Computed values

a tetragonal Nb<sub>4</sub>N<sub>5</sub>(100) slab (I4/m) (10.2-Å-thick slab) was studied in DFT (PBEsol), where its WF equals 3.19 eV.